Simulation summary

hexagonal WN (P-6m2) by RPBE → electronic density of states near the Fermi level (within about 0.4 eV) 0.503 states/eV per atom
CuCrSe₂ (R3m) by DFT-LDA → electronic density of states near the Fermi level (within about 0.4 eV) 0.244 states/eV per atom, spin polarization near E_F 70.81 %, max. atomic spin moment m_s 2.977 Bohr magnetons
PbGe11 (P3m1), Sb substituting for Pb, 1 in 4 by GGA-PBEsol → electronic density of states near the Fermi level (within about 0.4 eV) 0.150 states/eV per atom
Pd₃Zn (P6₃/mmc) by GGA-PBEsol (remark: doubtful) → electronic density of states near the Fermi level (within about 0.4 eV) 0.833 states/eV per atom
GdSb (Fm-3m), neutral Gd self-interstitial (Gdᵢ), 32-atom supercell by r²SCAN (remark: doubtful) → electronic density of states near the Fermi level (within about 0.4 eV) 0.263 states/eV per atom, spin polarization near E_F 44.01 %
Fe₂CoZn (P4/mmm), Cr dopant on a Fe site (Cr_Fe), 25% Cr-doped by r²SCAN → electronic density of states near the Fermi level (within about 0.4 eV) 0.706 states/eV per atom, spin polarization near E_F -24.91 %, total spin magnetic moment of the cell 14.48 Bohr magnetons, max. atomic spin moment m_s 2.910 Bohr magnetons
Hf₂Ta₃C₅ (C2/m), neutral vacant Hf site (Va_Hf), 30-atom supercell by optB86b-vdW → electronic density of states near the Fermi level (within about 0.4 eV) 0.237 states/eV per atom
FeCo₂NiB₂ (Cm), neutral vacant Fe site (Va_Fe), 36-atom supercell by GGA-PBEsol → electronic density of states near the Fermi level (within about 0.4 eV) 1.005 states/eV per atom, spin polarization near E_F -41.34 %, total spin magnetic moment of the cell 19.82 Bohr magnetons, max. atomic spin moment m_s 1.930 Bohr magnetons
rock-salt LaAs (Fm-3m), Sr substituting for La, 1 in 27 by GGA-PBEsol (remark: doubtful) → electronic density of states near the Fermi level (within about 0.4 eV) 0.208 states/eV per atom
FeCoP (Pnma) by r²SCAN → electronic density of states near the Fermi level (within about 0.4 eV) 0.395 states/eV per atom, spin polarization near E_F -29.12 %, max. atomic spin moment m_s 2.048 Bohr magnetons
CoCuAl₂ (P4/mmm) by GGA-PBEsol → electronic density of states near the Fermi level (within about 0.4 eV) 0.442 states/eV per atom
B1 HfN, P dopant on a N site (P_N), 1 in every 16 substituted by GGA-PBE → electronic density of states near the Fermi level (within about 0.4 eV) 0.303 states/eV per atom